Calculated properties

r2SCAN+U (on a learned potential's structures, which DFT didn't relax again where its forces were small, with any size correction from that potential's own relaxations) predicts that orthorhombic ScPO<sub>4</sub> in #62 has an E<sub>m</sub> (H_i, lowest-barrier path) of 0.217 eV.

r²SCAN predicts that tetragonal LaAgOS in #129 has a formation energy of -2.2 eV atom⁻¹.

HSE06+D3 predicts that (NH4)8Ge(TeBr6)3Br6 in Pm-3m has a calculated band gap in the presence of spin-orbit coupling of 2.02 eV, a ρ of 3.62 g cm⁻³ and a formation energy with respect to competing phases of 8 meV atom⁻¹.

r²SCAN predicts that YRh2Si2 in I4/mmm has a K<sub>0</sub> of 165 GPa.

r²SCAN gives tetragonal RuRh<sub>4</sub>(101) in #87 a vacuum work function of 4.5 eV.

the study of doping limits (r2SCAN, against HSE06's band edges) predicts that triclinic AgSn<sub>12</sub>Si<sub>16</sub>P<sub>3</sub> in #1 has an upper limit of the Fermi level under n-type doping, measured down from the CBM of 0.80 eV and a lowest Fermi level attainable by p-type doping, referenced to the VBM of 0.28 eV.

r2SCAN0 gives rhombohedral BaCdHf<sub>7</sub>O<sub>16</sub> in #146 a formation energy of -3.6 eV atom⁻¹.

r²SCAN gives tetragonal Rb<sub>4</sub>Mg<sub>3</sub>F<sub>10</sub> in #139 a formation energy of -3.5 eV atom⁻¹.

HSE06 gives tetragonal Na<sub>2</sub>SnF<sub>6</sub> in #136 a formation energy of -2.8 eV atom⁻¹.

r2SCAN+rVV10 gives tetragonal CsAlTe<sub>2</sub>(110) in #140 (remark: may be polar) an E<sub>surf</sub> of 0.8 J/m2.

r²SCAN predicts that the (10-1) surface of Hf5TiN6 in C2/m has an E<sub>surf</sub> of 1.6 J/m2.

r2SCAN+U predicts that monoclinic FeO(111) in #15 has an E<sub>surf</sub> of 0.9 J/m2.

r²SCAN predicts that tetragonal LaNbO<sub>4</sub>(001) has an EA (semi-local DFT) of 2.67 eV and an ionisation potential from a semi-local functional of 7.34 eV.

r²SCAN gives monoclinic Sr<sub>2</sub>ZnTeO<sub>6</sub> in #14 a K<sub>0</sub> of 139 GPa.

r²SCAN predicts that tetragonal Sc<sub>5</sub>Ni<sub>2</sub>Bi in #140 (remark: the magnetic order is undecided) has a max. atomic moment of 0.18 μ_B, a magnetisation μ<sub>0M</sub> of 0.08 T, a magnitude of the spin polarisation of the Fermi-level density of states of 27 % and an E(lowest non-FM order) − E(FM) of 0.0 meV per magnetic atom.

HSE06 gives AlMo2O6 in P42/mnm a calculated VBM–CBM gap of 0.9 eV.